DFT results

r2SCAN run on Pt5Se4 in P21/c finished: rms displacement along one axis at 298 K (Pt) = 0.067 Å, rms displacement along one axis at 298 K (Se) = 0.071 Å
r2SCAN run on K3Si(NO3)F6 in P63/mmc finished: mean on site force constant (K) = 38 N/m, mean on site force constant (Si) = 652 N/m, mean on site force constant (N) = 943 N/m, mean on site force constant (O) = 372 N/m, mean on site force constant (F) = 178 N/m